compound; symmetry; method; plasma frequency [eV]; root-mean-square Fermi velocity [×10⁵ m/s]; interconnect figure of merit ρλ [×10⁻¹⁶ Ω m²]; lowest plasma frequency ωp [eV]; maximum plasma frequency [eV]; product of bulk resistivity and mean free path (ρ0λ) along the optimal axis [×10⁻¹⁶ Ω m²]
Pd₇SnP₂Te₂; I4/mmm, no. 139; r2SCAN meta-GGA; 4.71; 6.70; 17.4; 1.02; 5.72; 11.9
Ca2Pd6Sb; C2/m; r2SCAN meta-GGA; 4.03; 5.20; 16.9; 3.56; 4.63; 13.3
ScHfZrCu; P4mm, no. 99; r2SCAN meta-GGA; 3.22; 2.89; 14.3; 2.70; 3.45; 12.4
Mn₄GeAs₃; Pmm2, no. 25; r2SCAN meta-GGA; 4.63; 5.92; 14.6; 4.44; 4.74; 13.4
Ba₂AuSi₃; Fmmm, no. 69; r2SCAN meta-GGA; 1.19; 3.10; 114; 0.95; 1.44; 86.9
Pd₄AuZn₅; P4/mmm, no. 123; r2SCAN meta-GGA; 6.81; 10.4; 11.7; 6.18; 7.92; 9.66
ErNiGe₂; Immm, no. 71; r2SCAN meta-GGA; 3.99; 5.41; 17.9; 2.85; 4.58; 13.8
Ti₃Ru₄Zn; R-3m, no. 166; r2SCAN meta-GGA; 4.30; 4.15; 12.7; 4.16; 4.37; 12.6
Y₂Ni₃PtP₄; P-4m2, no. 115; r2SCAN meta-GGA; 3.93; 5.07; 17.3; 3.16; 4.26; 14.1
Mg₅Ag₂Ga; Pbam, no. 55; r2SCAN meta-GGA; 5.10; 8.08; 16.4; 4.82; 5.31; 15.5
V₂Ni₉Pt; P4/mmm, no. 123; r2SCAN meta-GGA; 3.24; 3.02; 15.9; 1.80; 3.75; 12.0
CaMg2Ir; Pnma; r2SCAN meta-GGA; 3.26; 4.62; 22.6; 3.01; 3.69; 18.9